DFT results

| compound | symmetry | functional | remark | result |
|---|---|---|---|---|
| In4Ga4SbAs3Bi4 | R3m | optB88-vdW | doubtful: it includes the strain energy of another functional's geometry | ΔHf -0.02 eV/atom |
| Al2PAs | Pm | r2SCAN meta-GGA | - | volume per atom 21.6 A^3/atom |